Calculated properties

Crystal & Space group & Case & Theory & Substitution energy [eV] \\
\hline
Hf₅C₄O & C2/m, no. 12 & phosphorus replacing carbon (site 1 of 2), 1-in-12 replacement & PET-OMAD-S (machine-learned potential) & 0.98 \\